Crystal  Method  Remark  Relative total energy (P1 phase taken as zero) [meV atom⁻¹]
β-quartz SiO2  WC  doubtful: it includes the strain energy of another functional's geometry  -26.67